{"formula": "fluorinated m-HfO2 (001) with bridging F at 7.6 per nm²", "case": "recoil ejection of Hf from the surface, kick 25° from the outward normal at a random open azimuth to the Hf atom, which has 4 Hf-O and 2 Hf-F bonds to the surface and lies 1.13 Å below the highest atom, 1.06 nm² cell at 0 K", "xc": "r²SCAN", "remark": "not checked against measurements", "single-point removal energy of neutral Hf with no geometry optimization [eV]": 25.41}
{"formula": "initially bare Si(100), with buckled dimers (p(2×2)), then modified (added H: 3.4 per nm²)", "case": "recoil ejection of H from the surface, kick along the outward normal to the H atom, which has 1 H-Si bond to the surface and is outermost, 1.18 nm² cell at 0 K", "xc": "r²SCAN", "remark": "this method missed its lab check on differences between elements' cohesive energies", "single-point removal energy of neutral H with no geometry optimization [eV]": 3.50}